DFT results

Ge(110) with H termination away from the reaction site, reaction Ga(C2H5)3(g) → Ga(C2H5)2* + C2H5* (dissociative adsorption) at two bonded surface atoms (bare Ge and bare Ge), in-plane supercell area 1.36 nm² / HSE06-D3(BJ)//r2SCAN+rVV10 (remark: r2SCAN+rVV10 missed its lab check on barriers; a lower path may exist) / forward reaction barrier from the adsorbed state 0.17 eV / transition state energy with respect to the isolated reactants -0.77 eV / ΔE‡_rev 1.59 eV / energetic span of the reaction path (largest rise from any state to a later one) 0.17 eV
AlN(10-10), outermost Al atoms each bonded to one NH2, outermost N atoms each bonded to one H, reaction N-H* + N-Ta(NH2)4* → (N)2Ta(NH2)3* + NH3 (condensation; following N-H* + TaCl5 → N-TaCl4* + HCl and then N-TaCl4* + NH3 → N-TaCl3(NH2)* + HCl and then N-TaCl3(NH2)* + NH3 → N-TaCl2(NH2)2* + HCl and then N-TaCl2(NH2)2* + NH3 → N-TaCl(NH2)3* + HCl and then N-TaCl(NH2)3* + NH3 → N-Ta(NH2)4* + HCl; the grafted Ta is bonded to one N of the surface), in-plane supercell area 0.93 nm² / rev-vdW-DF2//r2SCAN+rVV10 (remark: not checked against measurements; a surface group had already gained or lost an atom, unlike in the equation; the starting fragment isn't quite the equation's) / activation barrier relative to an intermediate 0.52 eV / activation energy of the reverse reaction starting from an intermediate 0.48 eV
a-SiO2, 1.4 free OH per square nanometre, ligand transfer O* + SiF4 → O-SiF3* + F*, which hands F to a top Si atom (originally bonded to 4 O), 1.45 nm² slab cell / r2SCAN+rVV10 (remark: not checked against measurements; one patch of a glass that a learned potential made; the site is in a strained three-membered ring; the surface is metastable, as it has a lower form) / intrinsic barrier from the adsorbed state 0.94 eV / TS energy relative to separated reactants 0.41 eV / activation barrier in the reverse direction 2.35 eV / effective barrier, defined as the largest rise from any state to a later state 0.94 eV
ZnF2(110) with a single ZnF2 unit added, ligand transfer F* + SiCl2(CH3)2 → Cl* + SiFCl(CH3)2, which hands Cl to the added Zn atom (originally bonded to 5 F), 1.65 nm² slab cell / ωB97M-V//r2SCAN+rVV10 (remark: r2SCAN+rVV10 missed its lab check on barriers) / intrinsic barrier from the adsorbed state 0.18 eV / TS energy relative to separated reactants -0.82 eV / transition-state energy relative to the adsorbed products 0.97 eV
amorphous InGaZnO4, reaction Zn-O + NH3 → Zn-NH2 + H-O of one molecule with one Zn-O bond, at one 1.95 Å bond picked for a low transition state and for a low product, with the attacked Zn bonded to 4 O, and the leaving O to 2 Zn, 1 Ga and 1 In at angles of 90°, 104° and 157° to the bond / rev-vdW-DF2 on r2SCAN+rVV10 geometries (remark: barely checked against measurements; a learned potential made the glass; other bonds change too; probably about 0.2 eV too low, to judge by coupled cluster on molecules; the search is unsure in glasses with a metal; includes the molecule's move from another atom, where it may react more easily; the attacked bond doesn't fully break; a higher saddle may lie on the way) / ΔE‡ relative to the molecule's lowest minimum beside the bond 0.80 eV
(01-12) GaF3 at the fivefold site, ligand transfer F* + SiCl4 → Cl* + SiFCl3, which hands Cl to a top Ga atom (originally bonded to 5 F; already with 1 Cl in place of as many F), 2.01 nm² slab cell / RPBE//r2SCAN+rVV10 (remark: r2SCAN+rVV10 missed its lab check on barriers; a higher saddle may lie on the way; other bonds change too; the saddle covers only a later part of the step) / intrinsic barrier from the adsorbed state 0.45 eV / TS energy relative to separated reactants 0.91 eV
H-terminated Si(111) (one H per surface Si atom), etch step (*Si)2SiI2 → the surface without it + SiI2(g) (SiI2 leaving; once the site has reacted with 1 HI), A_cell = 1.15 nm² / HSE06-D3(BJ)//r2SCAN+rVV10 (remark: r2SCAN+rVV10 missed its lab check on barriers; the saddle may be that of another motion) / activation energy barrier 2.49 eV / maximum energy increase from any state to any later state along the reaction path, counting desorption 3.37 eV
(110)-oriented GaP surface, otherwise free of adsorbates, reaction H2(g) + CH3* → H* + CH4(g) (exchange with a surface group; the molecule's H atom bonds to the surface group's C atom, and the rest of the molecule stays on the surface) at a surface Ga atom, adsorbate on an adjacent P: H, cell area: 1.25 nm² / RPBE//r2SCAN+rVV10 (remark: not checked against measurements; a state may be no true minimum) / barrier height ΔE‡ referenced to the adsorbed reactant state 1.43 eV / overall barrier height including desorption, max(E_j − E_i) over all states i and later states j 1.49 eV
hydrogenated amorphous silicon (a-Si:H) containing 10% hydrogen (H12Si108 supercell), reaction Si-H + HCl → Si-Cl + H2 of one molecule with one Si-H bond, one bond, 1.49 Å, low-TS site, attacked Si: H 1.49 Å, Si 2.40 Å, Si 2.44 Å, Si 2.47 Å, leaving H: 1 Si / r2SCAN on r2SCAN+rVV10 geometries (remark: barely checked against measurements; a learned potential made the glass; other bonds change too; probably about 0.2 eV too low, to judge by coupled cluster on molecules; the highest of 2 saddles; a higher saddle may lie on the way) / ΔE‡ relative to the molecule's lowest minimum beside the bond 1.03 eV
bare Rh(111), etch step CCl4(g) → CCl3 (on 2 Rh) + Cl (on 3 Rh), where the CCl3 is held only through its Cl, with no bond from its C to the surface (CCl4 breaking its C-Cl bond), 0.99 nm² cell / r2SCAN+rVV10 (remark: not checked against measurements; r2SCAN+rVV10's magnetism here may be an artefact) / intrinsic barrier from the adsorbed state 0.07 eV / TS energy relative to separated reactants -1.21 eV / effective barrier, defined as the largest rise from any state to a later state 0.07 eV
Si0.5Ge0.5(100)-2×1 with one F saturating the dangling bond of each dimer atom, etch step H(g) → H (on the site's neighbour Si), with the surface's Ge-Si parted (the first reaction of H• near the Si-Si back bond of (*GeF)(*Si)2SiF), near the site: one Si that starts bonded to Si at 2.35, Ge at 2.40, Ge at 2.40 and Ge at 2.40 Å, 1.22 nm² cell / r2SCAN+rVV10 (remark: this method missed its lab check on barriers; another bond may react more easily; no saddle was found; one random arrangement of the alloy; semilocal DFT tends to lower or remove radicals' barriers) / energy barrier measured from the path's initial state 0.00 eV
NH2/NH-terminated β-Si3N4(0001) (6.0 NH2/nm², 6.0 NH/nm²), etch step (*N)2Si(OH)2 + HF(g) → (*N)SiF(OH)2 + *NH (HF breaking the Si-N back bond; once the site has reacted with 1 H2O; the site also has a dative bond to *NH2), A_cell = 1.50 nm² / HSE06-D3(BJ)//r2SCAN+rVV10 (remark: r2SCAN+rVV10 missed its lab check on barriers; a higher saddle may lie on the way; a lower path may exist; includes the relief of any strain from the step before) / ΔE‡ relative to the adsorbed reactants 1.41 eV / barrier height relative to the separated reactants 0.61 eV
WO3(001) (monoclinic phase, bare surface), etch step CHF3(g) → CHF2 (on 1 O) + F (on 1 W) (CHF3 breaking its C-F bond), 1.08 nm² slab cell / r2SCAN+rVV10 (remark: not checked against measurements; a lower path may exist) / intrinsic barrier from the adsorbed state 1.60 eV / TS energy relative to separated reactants 1.05 eV / activation barrier in the reverse direction 1.57 eV / effective barrier, defined as the largest rise from any state to a later state 1.60 eV
α-Al2O3(0001) hydroxylated to 15.3 bridging OH/nm², reaction O-Ti(OiPr)3* + H2O → O-Ti(OH)(OiPr)2* + iPrOH (co-reactant's ligand exchange; following O-H* + Ti(OiPr)4 → O-Ti(OiPr)3* + iPrOH; the grafted Ti is bonded to one O and two OH of the surface), A_cell = 1.37 nm² / RPBE//r2SCAN+rVV10 (remark: r2SCAN+rVV10 missed its lab check on barriers) / barrier height ΔE‡ referenced to the adsorbed reactant state 1.24 eV / E_TS relative to the separated reactants 0.98 eV / reverse energy barrier from the product state before desorption 0.97 eV / overall barrier height including desorption, max(E_j − E_i) over all states i and later states j 1.24 eV
(100)-oriented LiF surface, ligand transfer F* + HBr → Br* + HF, which hands Br to a top Li atom (originally bonded to 5 F), 1.18 nm² slab cell / rev-vdW-DF2//r2SCAN+rVV10 (remark: r2SCAN+rVV10 missed its lab check on barriers; a lower path may exist; the saddle may be that of another motion) / intrinsic barrier from the adsorbed state 0.76 eV / TS energy relative to separated reactants 0.50 eV / transition-state energy relative to the adsorbed products 0.44 eV
clean GaAs(110) surface, etch step *GaCl2 + Cl2(g) → *GaCl2-Cl + Cl (on 1 As), where Cl is shared with Ga (Cl2 splitting its Cl-Cl bond; once the site has reacted with 2 Cl2), A_cell = 1.35 nm² / r2SCAN+rVV10 (remark: not checked against measurements; a barrierless path may exist; a higher saddle may lie on the way; a lower path may exist; the molecule first splits at other atoms; the saddle covers only a later part of the step) / energy barrier measured from the path's initial state 0.28 eV / barrier height relative to the separated reactants -3.08 eV
amorphous-phase SnO2, reaction Sn-O + HBr → Sn-Br + H-O of one molecule with one Sn-O bond, representative scissile bond of 2.05 Å, attacked Sn center 6-fold coordinated by O, departing O 3-fold by Sn, angled 102° and 130° from that bond / PBE0-D3(BJ) on r2SCAN+rVV10 geometries (remark: barely checked against measurements; a learned potential made the glass; other bonds change too; probably about 0.2 eV too low, to judge by coupled cluster on molecules; the search is unsure in glasses with a metal) / ΔE‡ relative to the molecule's lowest minimum beside the bond 0.04 eV
clean GaN(10-10), reaction H2 → H* + H* (dissociative adsorption), in-plane supercell area 0.99 nm² / rev-vdW-DF2//r2SCAN+rVV10 (remark: r2SCAN+rVV10 missed its lab check on barriers) / forward reaction barrier from the adsorbed state 0.10 eV / transition state energy with respect to the isolated reactants -0.02 eV / ΔE‡_rev 1.28 eV / energetic span of the reaction path (largest rise from any state to a later one) 0.10 eV
amorphous-phase SrTiO3, reaction Sr-O + NH3 → Sr-NH2 + H-O of one molecule with one Sr-O bond, for one 2.41 Å bond chosen for a low-energy transition state, attacked Sr bonded to 7 O, leaving O bonded to 2 Ti and 1 Sr at 106° and 159° to that bond / r2SCAN on r2SCAN+rVV10 geometries (remark: barely checked against measurements; a learned potential made the glass; other bonds change too; probably about 0.2 eV too low, to judge by coupled cluster on molecules; the search is unsure in glasses with a metal; includes the molecule's move from another atom, where it may react more easily; the attacked bond doesn't fully break) / ΔE‡ relative to the molecule's lowest minimum beside the bond 0.76 eV
clean InAs(110) surface, etch step PF3(g) → F (on 1 In) + PF2 (on 1 As) (PF3 breaking its P-F bond), A_cell = 1.57 nm² / rev-vdW-DF2//r2SCAN+rVV10 (remark: not checked against measurements; the saddle may be that of another motion) / ΔE‡ relative to the adsorbed reactants 0.56 eV / barrier height relative to the separated reactants 0.26 eV / backward activation energy E_a,b 0.22 eV / overall E_a (max. rise from any state to a later state) 0.56 eV
hydroxylated hexagonal La2O3(0001), with 10.0 OH per nm², reaction O-Zr(NMe2)3* + H2O → O-Zr(NMe2)2(OH)* + HNMe2 (co-reactant's ligand exchange; following O-H* + Zr(NMe2)4 → O-Zr(NMe2)3* + HNMe2; the grafted Zr is bonded to one O and two OH of the surface), 1.20 nm² cell / HSE06-D3(BJ)//r2SCAN+rVV10 (remark: r2SCAN+rVV10 missed its lab check on barriers; a higher saddle may lie on the way; the saddle covers only a later part of the step) / activation barrier from the start of the path 0.61 eV / transition state energy with respect to the isolated reactants -0.74 eV / energetic span δE, max(E_j − E_i) with state j after state i, desorption included 0.73 eV
clean rutile GeO2(110) surface, etch step *Ge + *OH + HCl(g) → *Ge-Cl + H2O(g) (HCl turning OH into H2O; once the site has reacted with 1 HCl), A_cell = 1.07 nm² / HSE06-D3(BJ)//r2SCAN+rVV10 (remark: not checked against measurements; sensitive to the slab's thickness) / ΔE‡ relative to the adsorbed reactants 0.12 eV / barrier height relative to the separated reactants -0.43 eV / backward activation energy E_a,b (adsorbed products as reference) 0.21 eV
NiAl(110) surface carrying 4.3 Br atoms per nm² on its terrace, etch step *NiBr + *Br → NiBr2(g) (the Ni is an adatom, and takes Br from the terrace), 0.92 nm² slab cell / RPBE//r2SCAN+rVV10 (remark: not checked against measurements; a structure isn't fully relaxed) / forward activation energy 0.13 eV / transition-state energy relative to the adsorbed products 0.14 eV
β-phase ZrF4(100), ligand transfer F* + SiCl4 → Cl* + SiFCl3, which hands Cl to a top Zr atom (originally bonded to 6 F; already with 2 Cl in place of as many F), 1.54 nm² slab cell / RPBE//r2SCAN+rVV10 (remark: r2SCAN+rVV10 missed its lab check on barriers) / intrinsic barrier from the adsorbed state 1.95 eV / TS energy relative to separated reactants 2.46 eV / transition-state energy relative to the adsorbed products 0.93 eV